According to PET-MAD-S 1.6 (machine-learned potential), AlCuNBr (I2_12_12_1) ((001) plane strained biaxially by -1.6%) has an atomic volume of 16.0 Å³/atom.
According to DFT (PBEsol), double perovskite strontium magnesium tungstate (I4/m) has a formation energy from the elements of -2.83 eV atom⁻¹.
At the GFN1-xTB (tight binding) level, a two-dimensional crystal of ZrS2 (zirconium disulphide) (both in-plane lattice constants changed by +1%) shows a wavenumber of the lowest-lying optical phonon at the Brillouin zone centre (negative if imaginary) of 155.7 cm⁻¹.
According to DFT (PBEsol), wurtzite GaP (P63mc) (-2.4% uniaxial strain along [0001], other dimensions held) has a mean nearest-neighbour distance of 2.327 Å, a shortest bond length from P to its first coordination sphere of 2.327 Å and a longest P bond length in the first coordination shell of 2.337 Å.
At the PET-OMat-S+D3(BJ) (machine-learned potential) level, Zn6SSe3Te2 (P3m1) shows an atomic volume of 23.9 Å³/atom.
At the HSE06@PBE level, ordered Cd0.5Zn0.5S (P-4m2) ((001) plane strained biaxially by +0.75%) shows a theoretical band gap of 2.52 eV.
At the DFT-LDA level, GaB3N2As2 (Pmm2) (remark: doubtful: it includes the strain energy of another functional's geometry) shows a formation energy from the elements of 0.10 eV atom⁻¹.
According to DFT (PBEsol), ordered Sc0.875In0.125N (C2/m) has a hole effective mass (harmonic mean over directions) of 0.389 m0.
At the r2SCAN meta-GGA level, CoNiSi (Amm2) shows an electronic DOS in a window of about ±0.2 eV centered on the Fermi energy of 0.603 states/eV per atom, a spin polarization near EF of -58.52 % and a max. atomic spin moment ms of 1.370 μ_B.
At the EAM (force field) level, W2Mo3 (C2/m) (+1% uniaxial strain along [001]) shows an E_strain of 1.621 meV per atom and an applied uniaxial stress (σ > 0 for tension) of 3.244 GPa.
At the DFT-LDA level, Ag2CuSn (Pmn21) (+0.8% biaxial strain in the (100) plane) shows an electronic DOS in a window of about ±0.2 eV centered on the Fermi energy of 0.272 states/eV per atom.
According to PET-OMat-S (machine-learned potential), CuMgSe2 (Pmn2_1) has a bulk modulus K of 53 GPa.
At the Buckingham (force field) level, rutile (titanium(IV) oxide) ([100], [001] shear strain component = +3%) shows an E_strain of 3.491 meV per atom and a shear stress of 3.679 GPa.
According to DFT (PBE), SnRbCsCl6 (F-43m) has a ρ of 3.078 g cm⁻³, a mean nearest-neighbour distance of 2.758 Å, a lattice parameter along the a axis of 10.59 Å and a mean bond length between the Sn site and its 6 nearest neighbours of 2.475 Å.
According to r2SCAN meta-GGA, WTaSe2Te2 (P3m1) has an electronic DOS in a window of about ±0.2 eV centered on the Fermi energy of 0.470 states/eV per atom.
At the MACE-MPA-0 (machine-learned potential) level, MnFeB8 (P2/m) shows a formation energy from the elements of -0.27 eV atom⁻¹.